First-principles data

Q: What does r²SCAN give for PaNi₂H₆ in P6/mmm, No. 191?
A: The (ρλ)_max (worst transport axis) is 34.1 ×10⁻¹⁶ Ω m² and the spin polarization of the current is -5 %.

Q: What does r²SCAN give for Ba₃Ir₂Ga₃ in Cmcm, No. 63?
A: The (ρλ)_max (worst transport axis) is 77.4 ×10⁻¹⁶ Ω m².